Computed values

Crystal  Case  Theory  Remark  Reaction energy from separated reactants to product [eV]
clean AlN(10-10)  reaction Ga(CH3)3(g) → Ga(CH3)2* + CH3* (dissociative adsorption; Ga(CH3)2 goes to the N atom and CH3 to the Al atom) at two top atoms that face each other across a trough (bare Al and bare N), 1.23 nm² cell  rev-vdW-DF2//r2SCAN+rVV10  not checked against measurements  -2.22